{"formula": "Si(110) capped by a monolayer of F, one on each topmost Si", "case": "etch step (*Si)SiF3 + Br(g) → *Si• + SiBrF3(g) (Br• breaking the last Si-Si back bond; once the site has reacted with 2 F2), 1.25 nm^2 surface supercell", "xc": "RPBE//r2SCAN+rVV10", "remark": "r2SCAN+rVV10 missed its lab check on barriers; a lower path may exist; semilocal DFT tends to lower or remove radicals' barriers; without the halogen atom's spin-orbit coupling", "transition-state energy relative to the separated reactants [eV]": 0.58}
{"formula": "amorphous-phase InGaZnO4", "case": "reaction Zn-O + H2 → Zn-H + H-O of one molecule with one Zn-O bond, one typical scissile bond of 2.06 Å, first coordination shell of the attacked Zn: 5 O, of the leaving O: 2 Zn, 2 In at 84°, 115° and 138° from the bond", "xc": "r2SCAN on r2SCAN+rVV10 geometries", "remark": "barely checked against measurements; a learned potential made the glass; probably about 0.2 eV too low, to judge by coupled cluster on molecules; the search is unsure in glasses with a metal; reducing the cations instead may be far more favourable", "TS energy (relative to the isolated molecule and bare glass) [eV]": 1.59, "barrier to reaction from the molecule's energetically most favourable state beside the bond [eV]": 0.96}
{"formula": "amorphous-phase GeSe", "case": "reaction Ge-Ge + H2S → Ge-SH + H-Ge of one molecule with one Ge-Ge bond, single site chosen for a low-energy TS: bond length 2.6 Å, Ge under attack bound to 2 Se and 1 Ge, departing Ge bound to 2 Se and 2 Ge with angles of 103°, 110° and 127° to that bond", "xc": "PBE0-D3(BJ) on r2SCAN+rVV10 geometries", "remark": "barely checked against measurements; a learned potential made the glass; other bonds change too; probably about 0.2 eV too low, to judge by coupled cluster on molecules; includes a lasting rearrangement of the glass", "TS energy (relative to the isolated molecule and bare glass) [eV]": 0.76}
{"formula": "amorphous hydrogenated silicon-rich nitride (SiN:H) with 13 atomic percent hydrogen (simulation cell Si52N56H16)", "case": "reaction Si-Si + HCl → Si-Cl + H-Si of one molecule with one Si-Si bond, one typical site, d(Si–Si) = 2.28 Å, attacked Si bound to 2 N + 2 Si, leaving Si to 2 N + 2 Si, ∠(attacked–leaving–neighbor) = 86°, 102°, 119°", "xc": "rev-vdW-DF2 on r2SCAN+rVV10 geometries", "remark": "barely checked against measurements; the glass is a bond-switching model; other bonds change too; probably about 0.2 eV too low, to judge by coupled cluster on molecules; the highest of 2 saddles; the attacked bond doesn't fully break", "TS energy (relative to the isolated molecule and bare glass) [eV]": 1.24, "barrier to reaction from the molecule's energetically most favourable state beside the bond [eV]": 1.04}
{"formula": "organosilicate glass (SiCOH) with one methyl group to three Si (modelled as Si30C10O55H30)", "case": "reaction Si-CH3 + H2S → Si-SH + CH4 of one molecule with one Si-CH3 bond, at one 1.84 Å bond picked for a low transition state, with the attacked Si bonded to 3 O and 1 C, and the leaving C to 3 H and 1 Si at angles of 109°, 111° and 112° to the bond", "xc": "r2SCAN+rVV10", "remark": "barely checked against measurements; the glass is a bond-switching model; probably about 0.2 eV too low, to judge by coupled cluster on molecules", "TS energy (relative to the isolated molecule and bare glass) [eV]": 1.98, "barrier to reaction from the molecule's energetically most favourable state beside the bond [eV]": 2.42}
{"formula": "organosilicate glass (SiCOH) with one methyl group to each Si (modelled as Si22C22O33H66)", "case": "reaction Si-CH3 + CH3OH → Si-OCH3 + CH4 of one molecule with one Si-CH3 bond, mean over 3 typical bonds", "xc": "r2SCAN on r2SCAN+rVV10 geometries", "remark": "barely checked against measurements; the glass is a bond-switching model; probably about 0.2 eV too low, to judge by coupled cluster on molecules", "TS energy (relative to the isolated molecule and bare glass) [eV]": 2.21, "barrier to reaction from the molecule's energetically most favourable state beside the bond [eV]": 2.08}
{"formula": "hydroxylated monoclinic-phase ZrO2 (-111), bridging OH site density 4.5 per nm²", "case": "reaction O-H* + TaCl5 → O-TaCl4* + HCl (first ligand exchange), periodic surface cell, 1.33 nm²", "xc": "rev-vdW-DF2//r2SCAN+rVV10", "remark": "r2SCAN+rVV10 missed its lab check on barriers; the saddle covers only part of the step", "transition-state energy relative to the separated reactants [eV]": -1.81, "energetic span δE, max(Ej − Ei) with state j after state i, desorption included [eV]": 0.99}
{"formula": "amorphous-phase La2O3", "case": "reaction La-O + NH3 → La-NH2 + H-O of one molecule with one La-O bond, mean value for 3 representative bonds", "xc": "r2SCAN on r2SCAN+rVV10 geometries", "remark": "barely checked against measurements; a learned potential made the glass; probably about 0.2 eV too low, to judge by coupled cluster on molecules; the search is unsure in glasses with a metal; at some sites the attacked bond doesn't fully break; at some sites a higher saddle may lie on the way; at some sites it includes a lasting rearrangement of the glass", "TS energy (relative to the isolated molecule and bare glass) [eV]": 1.29}